rhombohedral CdBe4S3Se2 (R3m), (11-20) surface plane, 7.2 Å film by LAK (remark: doubtful: it includes the strain energy of another functional's geometry) => surface energy 0.33 J/m²
TlPb (R-3m), (11-20) surface, 10.3 Å film by DFT (PBEsol) (remark: doubtful: it includes the strain energy of another functional's geometry) => surface energy 0.41 J/m²
orthorhombic ScIn2N3 (Cmc21), (100) surface plane, 5.3 Å film by DFT (LDA) (remark: doubtful: it includes the strain energy of another functional's geometry) => surface energy 1.64 J/m²
monoclinic Al2PAs (Cm), (010) surface plane, 17.9 Å film by PET-OMAD-S (machine-learned potential) => surface energy 0.89 J/m²
orthorhombic Hf2ZrCN2 (Imm2), (010) surface plane, 4.6 Å film by WC (remark: doubtful: it includes the strain energy of another functional's geometry) => surface energy 1.98 J/m²
CoNi2 (P-3m1), (0001) surface, 12.0 Å film by DFT (PBEsol) => surface energy 2.22 J/m²
anatase-type zirconium oxide (I41/amd), (001) surface plane, 10.7 Å film by PET-OMAD-S (machine-learned potential) => surface energy 1.21 J/m²; vs measured: ZrO2 (monoclinic, P21/c): mean surface energy = 3.4 J/m² (surface enthalpy, anhydrous surface, averaged over facets, calorimetry on nanoparticles)
hexagonal titanium monoarsenide (TiAs) (P63/mmc), (11-20) surface plane, 5.5 Å film by SevenNet-0 (machine-learned potential) => surface energy 1.25 J/m²
hexagonal LaPtIn (P-62m), (10-10) surface plane, 19.8 Å film by MACE-MPA-0 (machine-learned potential) => surface energy 0.96 J/m²
trigonal Nb2CoCuSn2 (P3m1), (11-20) surface plane, 8.7 Å film by DFT (PBE) (remark: doubtful: it includes the strain energy of another functional's geometry) => surface energy 1.24 J/m²
tetragonal BaCuSbF (P4/nmm), (100) surface plane, 4.5 Å film by DFT (PBE) => surface energy 0.37 J/m²
orthorhombic TiMo3CN (Imm2), (010) surface plane, 6.4 Å film by DFT (PBEsol) => surface energy 2.26 J/m²
rhombohedral zinc silicon nitride (ZnSiN2) (R3m), (11-20) surface plane, 9.2 Å film by DFT (PBEsol) => surface energy 1.19 J/m²
orthorhombic WMo2 (Fmmm), (001) surface plane, 13.3 Å film by PET-OMAD-S (machine-learned potential) => surface energy 3.00 J/m²
tetragonal ScZrCu2 (P4/mmm), (110) surface plane, 6.8 Å film by DFT (PBE) (remark: doubtful: it includes the strain energy of another functional's geometry) => surface energy 1.40 J/m²
orthorhombic nickel monogermanide (Pnma), (001) surface plane, 8.6 Å film by DFT (PBE) (remark: doubtful: it includes the strain energy of another functional's geometry) => surface energy 1.39 J/m²